First-principles data

Crystal	Space group	Case	Method	Remark	Magnetization M [μB per atom]
tetragonal Gd2CuO4	I4/mmm	-	HISS	-	2.01
tetragonal LiUN2	I41/amd	(001) slab, 11.0 Å thin film	LDA	-	0.25
CaIrO3	Cmcm	(110) surface, 6.0 Å film	PBEsol	doubtful	0.00
NpCl3	P63/m	(0001) surface, 4.2 Å film	r²SCAN	-	1.00
SmTl3	Pm-3m	-	r²SCAN	-	1.51
orthorhombic Fe5Sb2As2	Imm2	-	HSE06	-	1.53
rhombohedral CoCu2Al	R3m	(11-20) slab, 7.8 Å thin film	HSE06	-	0.46
trigonal Gd2Pd6In	P-3m1	-	LDA+U	-	1.59